{"formula": "amorphous 1:1:2 indium-gallium-zinc oxide", "case": "Zn atom (bonded to 4 O at 1.89 to 2.01 Å), undefected host, quenched structure no. 6", "xc": "LAK on r²SCAN geometries", "remark": "such values missed their lab check; a learned potential made the glass", "⁶⁷Zn NMR quadrupolar coupling parameter C_Q [MHz]": -20.9}
{"formula": "bixbyite yttrium oxide", "case": "(V_O–N_O) defect complex, in the lowest-energy configuration along its migration path", "xc": "r2SCAN meta-GGA", "remark": "a rival form or path lies close; not checked against measurements", "P_min (q = +1, EF at VBM), lowest principal value of the elastic dipole tensor Pij (P > 0 for expansion) [eV]": -0.6, "intermediate principal double-force moment of the defect (elastic dipole, positive = expansive), charge +1, Fermi level at the top of the valence band [eV]": 5.6, "largest principal value of the elastic dipole tensor in charge state +1 with the Fermi level at the VBM (positive for lattice expansion) [eV]": 6.8}
{"formula": "one added water molecule (whole or as two hydroxyls) in amorphous In-Zn oxide (In:Zn = 1:3)", "case": "at a site beside a void where it rests at charge 0 as two hydroxyls, with O bonded to Zn at 1.95 Å, Zn at 2.09 Å, Zn at 2.13 Å, and O bonded to Zn at 2.01 Å, In at 2.19 Å, Zn at 2.46 Å, Fermi level at the conduction band minimum, against water vapour", "xc": "DD-PBE0", "remark": "a learned potential made the glass; not checked against measurements, and a related check on crystals missed; without dispersion; one site in one model; includes a lasting rearrangement of the glass", "E^f (q = 0) [eV]": -0.57}
{"formula": "the reaction SiH3OC(CH3)(CHC(CH3)(O))* → acac* + SiH3* on Ru/Si-terminated CsCl-type RuSi(110)", "case": "acac: acetylacetonate", "xc": "r²SCAN+rVV10//rev-vdW-DF2", "remark": "the same calculation in rev-vdW-DF2 missed its lab check; it probably has a faster way to split", "ETS − E(gas-phase reactant) [eV]": -1.48}